Ti2SiN (P6_3/mmc)
functional: DFT-r2SCAN
phonon-limited in-plane resistivity ρ_ab at 300 K: 9.468 uOhm cm
300 K lattice-scattering resistivity along c: 43.22 uOhm cm
electron-phonon coupling strength λ: 0.275
electron mean free path at 300 K: 10.60 nm